Calculations on the (100) surface of Ru3Co3Ni2Al4 (P2/m) (18.2 Å film) with r2SCAN (remark: doubtful) yield a surface energy σ of 2.2 J/m2.